{"compound": "gold gallium telluride (AuGaTe2)", "space_group": "P3m1", "method": "PBE", "length of lattice vector a [Å]": 4.528, "c-axis length [Å]": 7.250, "crystal density [g/cm3]": 6.733, "avg. NN distance r_NN [Å]": 2.708}
{"compound": "Au-Cu-Sn compound AuCu2Sn3", "space_group": "Cm", "system": "-1.5% biaxial strain in the (001) plane", "method": "PBE", "volume [Å^3/atom]": 20.6}
{"compound": "Co-Mo compound CoMo", "space_group": "Pm-3m", "system": "on the lattice of WMo", "method": "PBEsol", "magnetic moment [μB/atom]": 1.16}
{"compound": "gallium aluminum antimonide (GaAlSb2)", "space_group": "R3m", "method": "PBE", "shear modulus (VRH average) [GPa]": 29.01, "VRH Young's modulus [GPa]": 72.17, "c11 [GPa]": 90.41, "c12 [GPa]": 27.72, "c13 [GPa]": 22.57}
{"compound": "Nb-Mo-Ir-Pt compound Nb2Mo4IrPt", "space_group": "Pm", "system": "-0.8% uniaxial strain along [010]", "method": "LDA", "length of lattice vector a [Å]": 4.989, "b lattice parameter [Å]": 4.926, "c-axis length [Å]": 5.001, "crystal density [g/cm3]": 12.93, "avg. NN distance r_NN [Å]": 2.531, "shortest Pt–neighbor distance in the first coordination shell [Å]": 2.745}
{"compound": "TiGeO4", "space_group": "Cmmm", "system": "-0.5% biaxial strain in the (010) plane", "method": "rigid-ion Morse (force field)", "strain energy [meV per atom]": 0.955, "average in-plane stress (tensile positive) [GPa]": -3.112}
{"compound": "Sn3PtS6Se2", "space_group": "Cm", "system": "at 3 GPa", "method": "GW (G0W0 from PBE)", "calculated direct band gap [eV]": 1.293}
{"compound": "CaCu2O2", "space_group": "I41/amd", "system": "-2% biaxial strain in the (001) plane", "method": "PBE+D3(BJ)", "calculated energy gap [eV]": 1.45}
{"compound": "zincblende SiGe", "space_group": "F-43m", "system": "+1.6% biaxial strain in the (110) plane, other dimensions held", "method": "PBE0@PBE", "calculated energy gap [eV]": 1.62, "observed": "Si0.5Ge0.5 (alloy, amorphous): optical gap 1.43 eV (film, hydrogenated a-Si,Ge:H, about 50 at.% Ge, magnetron sputtered, Tauc plot)"}
{"compound": "HfSSe", "space_group": "P3m1", "method": "PBE+D3(BJ)", "lowest zone-center optical phonon frequency (negative if imaginary) [cm-1]": 111.8}
{"compound": "gadolinium nickel carbide (Gd4Ni3C5)", "space_group": "C2/m", "method": "PBE+U", "magnetic moment [μB/atom]": 2.41}
{"compound": "GaSe", "system": "sheet", "method": "HSE06", "ionization potential (IP) [eV]": 6.35}